DFT results

| Compound | Symmetry | Case | Functional | Result | observed |
|---|---|---|---|---|---|
| Ni2InBi | Pmn21, orthorhombic | uniaxial strain ∥ [010]: +3.6% | r2SCAN | DOS within ~0.2 eV of EF 0.574 states/eV per atom | - |
| LaIr3 | R-3m, rhombohedral | (0001) biaxial strain, ε = +1.6% | PBEsol | strain-induced change in total energy 10.25 meV per atom; mean in-plane stress σ∥ (positive = tensile) 5.496 GPa | - |
| HfWO5 | C2 | +3.6% biaxial strain in the (100) plane | PBEsol | V/N 12.8 A^3/atom | - |
| cubic BaTiO3 | Pm-3m, cubic | uniaxial strain ∥ [110]: -1.6% | PBEsol | computed lowest direct band-gap energy E_dir 1.760 eV | unstrained BaTiO3 (Pm-3m): band gap 3.41 eV (thermal gap from high-temperature equilibrium conductivity (above 600 C), conductivity minimum vs PO2) |